DFT results

Compound	Symmetry	System	Theory	Remark	Result
Ca2VO3	Immm	+0.8% uniaxial strain along [010]	hybrid DFT (HSE06)	-	mean atomic volume 12.4 Å³ per atom
HfZr$_{5}$Ga$_{3}$N$_{3}$	Cm	-	GAM	-	density of states within about 0.4 eV of the Fermi energy 0.377 states/eV per atom; ΔE$_{mix}$ vs. R3m Hf$_{2}$GaN and R3m Zr$_{2}$GaN 0.220 meV/atom
rhombohedral YMn2Cd	No. 160	-	DFT (PBEsol)	doubtful	magnetic moment per atom 0.08 μ_B/atom
LaYGaSi	F$\bar{4}$3m	-	PET-OMAD-S (machine-learned potential)	-	elastic tensor component C$_{11}$ 64.43 GPa; elastic tensor component C$_{12}$ 69.15 GPa; elastic tensor component C$_{44}$ 34.00 GPa